{"compound": "dissociative electron attachment to gas-phase SbOCl yielding SbCl⁻ + O", "method": "r2SCAN-D4//ωB97X-D3(BJ)", "remark": "not checked against measurements", "thermochemical threshold energy at 0 K [eV]": 3.06}
{"compound": "pristine W(110)", "system": "reaction Hf(NMe2)4 → Hf(NMe2)3* + NMe2* (Hf(NMe2)4 = tetrakis(dimethylamido)hafnium) at a full inhibitor layer of benzotriazole (bound by benzotriazole → C6H5N3*; 2.0 per nm²), cell footprint 1.48 nm², gas pressure set to 10 Pa", "method": "transition-state theory on r2SCAN+rVV10", "remark": "not checked against measurements; with estimated vibrations", "log10 of the net rate per site in s⁻¹, ignoring competing reactions (150 °C)": -15.2, "log10 of the net rate per site in s⁻¹, ignoring competing reactions (250 °C)": -13.7, "log10 of the net rate per site in s⁻¹, ignoring competing reactions (350 °C)": -12.6}
{"compound": "reaction IrO2(OH)⁺(g) → IrO(OH)⁺(g) + O(g)", "method": "ωB97M-V//ωB97X-D3(BJ)", "remark": "not checked against measurements; the double hybrid and the other functionals disagree", "dissociation energy at 0 K [eV]": 3.60}
{"compound": "TaC (tantalum carbide)", "space_group": "Fm-3m, cubic", "system": "diffusion of interstitial hydrogen", "method": "RPBE on rescaled r2SCAN geometries", "remark": "not checked against measurements", "migration barrier for diffusion in three dimensions (without zero-point energy) [eV]": 0.35, "migration barrier for diffusion in three dimensions (with zero-point energy from r2SCAN) [eV]": 0.23}
{"compound": "amorphous InGaZnO4 cooled from the melt at 270 K/ps", "system": "O atom (bonded to 3 In and 1 Ga at 1.95 to 2.20 Å), melt-quench model no. 1, without defects", "method": "r2SCAN with semicore states", "remark": "such values missed their lab check; a learned potential made the glass", "quadrupole coupling C_Q of ¹⁷O [MHz]": 1.09}
{"compound": "hydroxylated m-HfO2(-111) slab with 2.3 singly coordinated and 2.3 bridge-bonded OH groups per nm² of surface", "system": "C atom (in C4H10O3P; bonded to 3 H and C) of reacted BuPO3H2 (split into C4H10O3P (on Hf) and H (on O)), adsorbed at a surface density of 0.76 × 10¹⁴ per cm²", "method": "HSE06 ΔSCF on r2SCAN+rVV10 geometries", "remark": "its lab check passed, but had no case like this; other products may be lower", "core-level C 1s binding energy (from the vacuum level of the adsorbate-free surface, calibrated to one measured line) [eV]": 290.40}
{"compound": "NH3 adsorbate on the Al/Ir-terminated IrAl(110) facet", "method": "detailed balance with unit sticking on optB88-vdW//rev-vdW-DF2", "remark": "the same calculation in rev-vdW-DF2 missed its lab check on binding energies", "log10 of the desorption rate constant in s⁻¹ (200 °C)": 7.1, "log10 of the desorption rate constant in s⁻¹ (300 °C)": 8.5, "log10 of the desorption rate constant in s⁻¹ (400 °C)": 9.4}
{"compound": "fluorinated wurtzite ZnO (10-10) surface with an F coverage of 11.9 nm⁻²", "system": "reaction Zn* + 2 F* + 2 SiCl4(g) → Zn vacancy + ZnCl2(g) + 2 SiFCl3(g) at a top Zn atom (originally bonded to 4 F and 1 O), periodic surface cell, 1.34 nm² in area", "method": "HSE06-D3(BJ)//r2SCAN+rVV10", "remark": "r2SCAN+rVV10 missed its lab check on which materials etch; the surface is metastable, as it has a lower form", "overall reaction energy per atom removed [eV]": 0.27}
{"compound": "isolated Ag adatom on Ag(100)", "method": "transition-state theory on r2SCAN+rVV10", "remark": "this method missed its lab check on barriers", "rate per path of hopping in the easiest direction (25 °C) [s⁻¹]": 1700, "rate per path of hopping in the easiest direction (100 °C) [s⁻¹]": 120000, "rate per path of hopping in the easiest direction (250 °C) [s⁻¹]": 1.5e+07, "rate per path of hopping in the easiest direction (400 °C) [s⁻¹]": 2.2e+08}
{"compound": "4H-silicon carbide", "system": "pair made of antisite silicon on the carbon sublattice and the carbon self-interstitial, 4H polytype, 0 charge state, C1 symmetry", "method": "HSE06 at r2SCAN's lattice", "bond length C-C (at the defect) [Å]": 1.477}
{"compound": "α-cristobalite SiO2(101) with 4.9 single silanols per nm²", "system": "reaction O-WF5* + ZnEt2 → O-WEtF4* + ZnEtF (ligand swap with a co-reactant; following O-H* + WF6 → O-WF5* + HF; the grafted W is bonded to one O of the surface), 1.63 nm² cell", "method": "r2SCAN+rVV10", "remark": "not checked against measurements", "adsorption energy before reaction (negative if bound) [eV]": -0.75, "reaction energy (from the separated reactants to the separated products) [eV]": 0.44, "reaction energy (from the separated reactants to the separated products, at the best site found) [eV]": 0.33, "reaction energy (from the separated reactants to the adsorbed products, before desorption) [eV]": -1.29, "desorption energy of the gaseous product [eV]": 1.73}
{"compound": "the reaction SiFCH3* → SiCH3* + F* on Co/Si-terminated CoSi(100)", "method": "rev-vdW-DF2", "remark": "this method missed its lab check", "activation barrier from the adsorbed reactant [eV]": 0.47}
{"compound": "gaseous IrH(EtCp)(CH3)", "method": "ωB97X-D3(BJ)", "dipole moment [D]": 3.12}
{"compound": "amorphous In-Ga-Zn oxide (In:Ga:Zn = 1:3:6)", "system": "O atom (bonded to 4 Zn at 1.92 to 2.02 Å), defect-free, quenched sample 2", "method": "LAK on r2SCAN geometries", "remark": "such values missed their lab check; a learned potential made the glass", "quadrupole coupling C_Q of ¹⁷O [MHz]": 0.73}
{"compound": "Rh(C2H4)2(acac)(a) → Rh(C2H4)2(a) + acac(a) on rhodium(211)", "system": "acac: acetylacetonate", "method": "rev-vdW-DF2", "Rh-O distance in the transition state (breaking bond) [Å]": 2.71, "magnitude of the transition state's imaginary frequency (rigid slab) [cm-1]": 32, "net Bader charge on the adsorbate in the transition state [e]": -0.38, "zero-point correction to the forward barrier [eV]": -0.05}
{"compound": "a 5-layer stack of BN in Ab Ba Ab Ba Ab stacking", "system": "sites lettered from the bottom, anions in capitals", "method": "HSE06 on r2SCAN+rVV10 geometries", "remark": "not checked against measurements", "conduction band minimum relative to the vacuum above (at M) [eV]": -1.030, "share of the conduction band minimum on layer 1 from the bottom [%]": 6, "share of the conduction band minimum on layer 2 from the bottom [%]": 25, "share of the conduction band minimum on layer 3 from the bottom [%]": 36, "share of the conduction band minimum on layer 4 from the bottom [%]": 25, "share of the conduction band minimum on layer 5 from the bottom [%]": 6}
{"compound": "RhAl (rhodium aluminide)", "space_group": "Pm-3m, cubic", "system": "freestanding [111]-oriented nanowire, 0.57 nm in diameter,, wire stoichiometry Al5Rh5, 10 atoms in the 1D unit cell, temperature 300 K, axial current flow", "method": "PBEsol + non-self-consistent spin-orbit coupling on rescaled r2SCAN geometries", "remark": "not checked against measurements; gapped, so only thermal carriers conduct and the value is very unsure", "ballistic conductance [G₀]": 1.03, "ballistic conductance per cross-sectional area [×10¹⁵ S/m²]": 0.312, "ratio to the bulk's ballistic conductance per area": 0.726, "ratio to the bulk's conductivity (at the same constant relaxation time)": 0.233}
{"compound": "a 6-atom Mo cluster on bare GaN(10-10)", "system": "lowest form found, unreacted with the surface", "method": "rev-vdW-DF2", "remark": "the same calculation in r2SCAN+rVV10 missed its lab check; a larger cell may hold a lower, longer shape; rests on an intact structure that is metastable against reacting with the surface; the flat form isn't level", "energy to split into adsorbed clusters of 4 and 2 atoms [eV]": 2.14, "energy to split into adsorbed clusters of 3 and 3 atoms [eV]": 2.92}
{"compound": "Ir(EtCp)(chd) adsorbed on Ir(211)", "system": "chd: 1,3-cyclohexadiene", "method": "optB88-vdW//rev-vdW-DF2", "remark": "the same calculation in rev-vdW-DF2 missed its lab check on binding energies", "harmonic free energy of adsorption at 10 Pa (200 °C) [eV]": -3.39, "harmonic free energy of adsorption at 10 Pa (300 °C) [eV]": -3.07, "harmonic free energy of adsorption at 10 Pa (400 °C) [eV]": -2.76}
{"compound": "the aqueous cleavage of the Si-N bond of Si(NH2)F2-NH2 (a cluster model of silicon nitride) by F⁻", "system": "3 further explicit waters, etchant at 1 mol/L, associative path", "method": "ωB97M-V/SMD//B3LYP-D4", "remark": "this method missed its lab check; ωB97M-V's Si-N barriers are far below those from measured etch rates", "gas-phase electronic part of the Gibbs energy barrier at 25 °C [kJ/mol]": -34.8, "continuum solvation part of the Gibbs energy barrier at 25 °C [kJ/mol]": 22.0, "zero-point part of the Gibbs energy barrier at 25 °C [kJ/mol]": 3.9, "thermal enthalpy part of the Gibbs energy barrier at 25 °C [kJ/mol]": -8.1, "entropic (-TΔS) part of the Gibbs energy barrier at 25 °C [kJ/mol]": 70.0}
{"compound": "EI fragmentation CHF2CH2 + e⁻ → [CH2]⁺ + CHF2 + 2e⁻ (gas phase)", "system": "parent molecule: 2,2-difluoroethyl radical", "method": "B2GP-PLYP-D3(BJ)//ωB97X-D3(BJ)", "remark": "not checked against measurements", "thermochemical threshold energy at 0 K [eV]": 14.57}
{"compound": "B2H6 adsorbed on bare AlN(10-10)", "system": "coverage 1.08 per nm², intact", "method": "r2SCAN+rVV10", "remark": "at best metastable, as a reacted form is lower in r2SCAN+rVV10", "shortest bond from adsorbate H to surface Al [Å]": 1.96, "largest change in B-H bond length on adsorption [Å]": 0.031}
{"compound": "gas-phase DEA pathway of SnF(NH2)2 with SnF(NH2)⁻ as the ionic fragment and NH2 as the neutral fragment", "method": "ωB97M-V//ωB97X-D3(BJ)", "remark": "not checked against measurements", "thermochemical threshold energy at 0 K [eV]": 0.57}
{"compound": "alpha-quartz GeO2", "space_group": "P3121", "system": "vacancy of Ge, charge -4, atom: O with 2 Ge at 1.75 to 1.92 Å, part of the defect", "method": "r2SCAN ΔSCF", "remark": "such values missed their lab check", "final-state (screening) part of the O 1s shift (relative to the perfect crystal) [eV]": -0.22}